Computed values

According to r²SCAN with semicore states, an O atom (bonded to 2 Ga and 1 Zn at 1.80 to 1.92 Å) in non-crystalline InGaZnO4 (sample 1, generated by quenching, no defect introduced) (remark: such values missed their lab check; a learned potential made the glass) has a ¹⁷O quadrupolar coupling constant C_Q of 3.75 MHz.